Computed values

[G0W0 from r2SCAN] trigonal Rb2AlTi2BO8 (P3, No. 143), start: r²SCAN: lowest direct r2SCAN+G0W0 bandgap = 6.78 eV, G₀W₀/r²SCAN gap difference E_g(direct) − E_g(fundamental) = 0.00 eV
[LDA, by a search for non-collinear orders] D019 Mn3Ga (P63/mmc): total magnetic moment allowing for noncollinear order = 0.00 μB per formula unit